Crystal & Space group & Theory & Result \\
\hline
SnCoBa$_{2}$ & R3m & r²SCAN+rVV10 & DOS near E$_{F}$ (about ±0.2 eV) 0.353 states/eV per atom; ⟨v$_{F}$⟩ 2.511 10⁵ m/s; DOS spin polarization near E$_{F}$ 14.99 %; maximum local spin moment 1.886 μ_B \\
KCsH$_{2}$ & R3m & B3LYP & calculated band-gap energy 4.12 eV \\
TiGeO$_{4}$ & I4$_{1}$/a & PBEsol+DMFT & calculated band-gap energy 3.92 eV \\
Sr2AlO4 & I4/mmm & HSE12s & G$_{Hill}$ 65.98 GPa; VRH Young's modulus 168.4 GPa; C11 191.5 GPa; C12 90.84 GPa; C13 81.96 GPa; C33 240.2 GPa \\